First-principles data

At the GGA-PBEsol level, Ba3Mg2Cu2As4 (space group P-3m1) (on the lattice of Ba3Mg2Cu2Sb4) shows a bulk modulus of 24 GPa.